c-silicon, nearest-neighbor Pt_{Si}–Al_{Si} pair, charge 0, spin 1/2, about C1 symmetry, nucleus: Si with 3 Si at 2.34 to 2.36 Å and 1 Pt at 2.35 Å, with the most spin by HSE06 -> site spin magnetisation (Voronoi-cell integration) 0.205 electrons, local s-channel spin population (PAW-sphere projection) 0.009 electrons, spin-up minus spin-down p occupation in the atom's PAW sphere 0.079 electrons